Calculated properties

bcc W Σ5 (210)[001] symmetrical tilt grain boundary with Al impurity, substitutional at the most open W site, one solute per 0.90 nm² | DFT (r2SCAN) (remark: this method missed its lab check) | segregation energy from a substitutional site in bulk W (negative if bound) -0.19 eV